Calculated properties

Ni5AlSb in P4/mmm, No. 123 by DFT-r2SCAN -> unscreened plasma energy of free electrons 2.89 eV, least unscreened plasma energy over polarisations 2.65 eV, lowest plasmon 18.82 eV, plasmonic quality −ε1/ε2 at 633 nm 0.63, sunlight absorbed by an opaque piece 33 %, daylight through a 10 nm film 25 %
V3Cr in R-3m by DFT-r2SCAN -> unscreened plasma energy of free electrons 4.42 eV, least unscreened plasma energy over polarisations 4.11 eV, lowest plasmon 9.97 eV, sunlight absorbed by an opaque piece 37 %, daylight through a 10 nm film 15 %, width of hyperbolic range 0.00 eV
Sr3Mn2RuO9 in P-3m1, No. 164 by r2SCAN+U -> unscreened plasma energy of free electrons 2.37 eV, lowest plasmon 1.17 eV, width of clear window above plasmon 0.00 eV, sunlight absorbed by an opaque piece 72 %, daylight through a 10 nm film 63 %, width of hyperbolic range 0.00 eV
Sr2Pd5Si3 in Ibam, No. 72 by DFT-r2SCAN -> unscreened plasma energy of free electrons 3.14 eV, least unscreened plasma energy over polarisations 2.37 eV, lowest plasmon 12.27 eV, plasmonic quality −ε1/ε2 at 633 nm 0.88, sunlight absorbed by an opaque piece 36 %, daylight through a 10 nm film 41 %
CeAsSe in Pnma by DFT-r2SCAN -> unscreened plasma energy of free electrons 0.93 eV, least unscreened plasma energy over polarisations 0.12 eV, lowest plasmon 16.47 eV, sunlight absorbed by an opaque piece 63 %, daylight through a 10 nm film 31 %, width of hyperbolic range 0.00 eV
Ca4PtAu in C2/c, No. 15 by DFT-r2SCAN -> unscreened plasma energy of free electrons 2.99 eV, least unscreened plasma energy over polarisations 2.53 eV, lowest plasmon 9.24 eV, plasmonic quality −ε1/ε2 at 633 nm 1.0, sunlight absorbed by an opaque piece 34 %, daylight through a 10 nm film 47 %
W3MoCr4 in P4/mmm by DFT-r2SCAN -> unscreened plasma energy of free electrons 5.36 eV, least unscreened plasma energy over polarisations 5.16 eV, lowest plasmon 12.10 eV, sunlight absorbed by an opaque piece 37 %, daylight through a 10 nm film 12 %, width of hyperbolic range 0.00 eV
HfTiMoAl in F-43m by DFT-r2SCAN -> unscreened plasma energy of free electrons 3.56 eV, lowest plasmon 17.90 eV, sunlight absorbed by an opaque piece 43 %, daylight through a 10 nm film 21 %, mean interband ε2 from 800 to 2500 nm 36
LaY3Rh4 in R-3m, No. 166 by DFT-r2SCAN -> unscreened plasma energy of free electrons 4.01 eV, least unscreened plasma energy over polarisations 3.91 eV, lowest plasmon 11.21 eV, plasmonic quality −ε1/ε2 at 633 nm 0.29, sunlight absorbed by an opaque piece 42 %, daylight through a 10 nm film 41 %
C15 ScAl2 in Fd-3m by DFT-r2SCAN -> unscreened plasma energy of free electrons 4.17 eV, lowest plasmon 15.14 eV, plasmonic quality −ε1/ε2 at 633 nm 0.08, sunlight absorbed by an opaque piece 40 %, daylight through a 10 nm film 16 %, mean interband ε2 from 800 to 2500 nm 27
BaSnSb2 in I4/mcm, No. 140 by r2SCAN+rVV10 -> unscreened plasma energy of free electrons 1.55 eV, least unscreened plasma energy over polarisations 1.44 eV, lowest plasmon 11.64 eV, interband onset 0.79 eV, sunlight absorbed by an opaque piece 58 %, daylight through a 10 nm film 24 %
Y3Ir7B2 in R-3m, No. 166 by DFT-r2SCAN -> unscreened plasma energy of free electrons 2.34 eV, least unscreened plasma energy over polarisations 2.28 eV, lowest plasmon 15.75 eV, plasmonic quality −ε1/ε2 at 633 nm 0.13, sunlight absorbed by an opaque piece 38 %, daylight through a 10 nm film 16 %
Mg7Rh3 in C2/m, No. 12 by DFT-r2SCAN -> unscreened plasma energy of free electrons 4.63 eV, least unscreened plasma energy over polarisations 3.65 eV, lowest plasmon 13.13 eV, plasmonic quality −ε1/ε2 at 633 nm 0.07, sunlight absorbed by an opaque piece 39 %, daylight through a 10 nm film 29 %
ThMn2Si2 in I4/mmm, No. 139 by DFT-r2SCAN -> unscreened plasma energy of free electrons 2.40 eV, least unscreened plasma energy over polarisations 2.12 eV, lowest plasmon 15.98 eV, sunlight absorbed by an opaque piece 48 %, daylight through a 10 nm film 24 %, width of hyperbolic range 0.00 eV
Ti4RhCu in Cmmm by DFT-r2SCAN -> unscreened plasma energy of free electrons 2.94 eV, least unscreened plasma energy over polarisations 2.86 eV, lowest plasmon 15.74 eV, plasmonic quality −ε1/ε2 at 633 nm 0.07, sunlight absorbed by an opaque piece 38 %, daylight through a 10 nm film 16 %
Pd8GaSb2 in C2/m, No. 12 by DFT-r2SCAN -> unscreened plasma energy of free electrons 4.52 eV, least unscreened plasma energy over polarisations 3.72 eV, lowest plasmon 13.13 eV, plasmonic quality −ε1/ε2 at 633 nm 0.30, sunlight absorbed by an opaque piece 38 %, daylight through a 10 nm film 28 %
TbPdAl in Pnma by DFT-r2SCAN -> unscreened plasma energy of free electrons 3.47 eV, least unscreened plasma energy over polarisations 2.79 eV, lowest plasmon 14.23 eV, plasmonic quality −ε1/ε2 at 633 nm 0.16, sunlight absorbed by an opaque piece 40 %, daylight through a 10 nm film 25 %
Au5Sn2Sb2 in C2/m, No. 12 by r2SCAN+rVV10 -> unscreened plasma energy of free electrons 4.75 eV, least unscreened plasma energy over polarisations 3.69 eV, lowest plasmon 11.29 eV, plasmonic quality −ε1/ε2 at 633 nm 0.31, sunlight absorbed by an opaque piece 34 %, daylight through a 10 nm film 19 %
RuIrO4 in Cmmm, No. 65 by DFT-r2SCAN -> unscreened plasma energy of free electrons 2.48 eV, least unscreened plasma energy over polarisations 1.99 eV, lowest plasmon 8.67 eV, plasmonic quality −ε1/ε2 at 633 nm 0.29, sunlight absorbed by an opaque piece 56 %, daylight through a 10 nm film 71 %
SrMg9Cu3 in C2/m, No. 12 by DFT-r2SCAN -> unscreened plasma energy of free electrons 4.88 eV, least unscreened plasma energy over polarisations 4.47 eV, lowest plasmon 10.90 eV, plasmonic quality −ε1/ε2 at 633 nm 1.4, sunlight absorbed by an opaque piece 20 %, daylight through a 10 nm film 28 %
TaAlB in Cmcm by DFT-r2SCAN -> unscreened plasma energy of free electrons 5.13 eV, least unscreened plasma energy over polarisations 3.03 eV, lowest plasmon 21.02 eV, sunlight absorbed by an opaque piece 49 %, daylight through a 10 nm film 29 %, width of hyperbolic range 0.06 eV
Ru4Rh5 in I4/mmm, No. 139 by DFT-r2SCAN -> unscreened plasma energy of free electrons 6.25 eV, least unscreened plasma energy over polarisations 6.05 eV, lowest plasmon 9.60 eV, plasmonic quality −ε1/ε2 at 633 nm 0.87, sunlight absorbed by an opaque piece 18 %, daylight through a 10 nm film 8 %
Mn2Fe3Ge in I41/amd by DFT-r2SCAN -> unscreened plasma energy of free electrons 2.30 eV, lowest plasmon 17.71 eV, plasmonic quality −ε1/ε2 at 633 nm 0.10, sunlight absorbed by an opaque piece 39 %, daylight through a 10 nm film 17 %, width of hyperbolic range 0.00 eV
alpha-ZrSi in Pnma, No. 62 by DFT-r2SCAN -> unscreened plasma energy of free electrons 2.88 eV, lowest plasmon 18.09 eV, sunlight absorbed by an opaque piece 46 %, daylight through a 10 nm film 28 %, width of hyperbolic range 0.00 eV, mean interband ε2 from 800 to 2500 nm 39
CaLaCu10 in Pmmm by DFT-r2SCAN -> unscreened plasma energy of free electrons 4.67 eV, least unscreened plasma energy over polarisations 3.57 eV, lowest plasmon 8.04 eV, plasmonic quality −ε1/ε2 at 633 nm 0.87, sunlight absorbed by an opaque piece 29 %, daylight through a 10 nm film 39 %
Ca5Ag3 in I4/mcm, No. 140 by DFT-r2SCAN -> unscreened plasma energy of free electrons 3.31 eV, least unscreened plasma energy over polarisations 3.17 eV, lowest plasmon 4.17 eV, width of clear window above plasmon 0.00 eV, plasmonic quality −ε1/ε2 at 633 nm 1.8, sunlight absorbed by an opaque piece 25 %
Ca2Ag3Sn2 in C2/m, No. 12 by DFT-r2SCAN -> unscreened plasma energy of free electrons 3.86 eV, least unscreened plasma energy over polarisations 2.65 eV, lowest plasmon 11.45 eV, plasmonic quality −ε1/ε2 at 633 nm 0.22, sunlight absorbed by an opaque piece 42 %, daylight through a 10 nm film 28 %
Cu7Ag in I4/mmm by DFT-r2SCAN -> unscreened plasma energy of free electrons 8.93 eV, least unscreened plasma energy over polarisations 8.83 eV, plasmonic quality −ε1/ε2 at 633 nm 1.4, sunlight absorbed by an opaque piece 18 %, daylight through a 10 nm film 41 %, mean interband ε2 from 800 to 2500 nm 1.8
Mg2Zn3Ga3 in Pmmm by DFT-r2SCAN -> unscreened plasma energy of free electrons 9.67 eV, least unscreened plasma energy over polarisations 9.52 eV, lowest plasmon 13.15 eV, plasmonic quality −ε1/ε2 at 633 nm 1.4, sunlight absorbed by an opaque piece 14 %, daylight through a 10 nm film 11 %
Hf2TiAg in P4/mmm, No. 123 by DFT-r2SCAN -> unscreened plasma energy of free electrons 3.19 eV, least unscreened plasma energy over polarisations 2.57 eV, lowest plasmon 14.42 eV, plasmonic quality −ε1/ε2 at 633 nm 0.41, sunlight absorbed by an opaque piece 39 %, daylight through a 10 nm film 21 %
YPd2In3 in Immm, No. 71 by DFT-r2SCAN -> unscreened plasma energy of free electrons 4.44 eV, least unscreened plasma energy over polarisations 3.45 eV, lowest plasmon 12.22 eV, plasmonic quality −ε1/ε2 at 633 nm 0.46, sunlight absorbed by an opaque piece 36 %, daylight through a 10 nm film 25 %
ZrRh2Si2 in I4/mmm by DFT-r2SCAN -> unscreened plasma energy of free electrons 5.26 eV, least unscreened plasma energy over polarisations 4.41 eV, lowest plasmon 17.89 eV, plasmonic quality −ε1/ε2 at 633 nm 0.05, sunlight absorbed by an opaque piece 42 %, daylight through a 10 nm film 27 %